Simulation summary

crystal  symmetry  case  functional  remark  transverse orbital magnetoresistance ratio averaged over three axes for field times mean free path of 100 T nm [%]  transverse orbital magnetoresistance ratio averaged over three axes for field times mean free path of 1000 T nm [%]  three-axis-averaged longitudinal orbital magnetoresistance at Bλ = 100 T·nm [%]  three-axis-averaged longitudinal orbital magnetoresistance at Bλ = 1000 T·nm [%]
CaIn  Pm-3m, cubic  relaxed using the r2SCAN functional  LAK + Boltzmann transport with a constant mean free path  not checked against measurements; the lattice has imaginary phonons at 295 K in one or more functionals  1.2  26  0.096  1.5
Chevrel phase CaMo6S8  -  relaxed using the r2SCAN functional  LAK + Boltzmann transport with a constant mean free path  not checked against measurements  1.5  46  0.80  22
TaRuTe4  Pmn21, orthorhombic  relaxed using the r2SCAN functional, a the shortest axis and c the longest  PBEsol + Boltzmann transport with a constant mean free path  not checked against measurements; without dispersion, so weakly bound layers or chains may lie too far apart  2.6  88  1.2  20
NbRhSi  Pnma, orthorhombic  after r2SCAN structural relaxation, unit cell with b < a < c  r2SCAN + Boltzmann transport with a constant mean free path  not checked against measurements  2.7  94  1.3  27